Calculated properties

When Rb2NbI6 (space group No. 225) is calculated with AM05, the formation energy per atom is -1.18 eV atom⁻¹.
We ran r2SCAN on CaRhO6Br (space group P312) (on the lattice of SrRhO6Br) and found that its bulk modulus is 78 GPa.
When MgLaAgPb2 (space group No. 119) is calculated with r2SCAN, the V/N is 27.2 Å3/atom.
We ran HSE06 on Ba3FeTa2O9 (space group No. 164) and found that its max. atomic spin moment m_s is 3.704 μB.